Cr$_{4}$O$_{13}$Rb$_{2}$ in #14
functional: hybrid DFT (HSE06)
calculated energy gap: 3.3 eV

Ba$_{2}$In$_{2}$O$_{5}$ (barium indate) in #25
functional: r2SCAN shifted to the HSE06 gap
index of refraction for a-polarized light (589 nm): 2.10
refractive index for 589 nm light polarised parallel to the b-axis: 2.15
c-axis refractive index at 589 nm: 2.03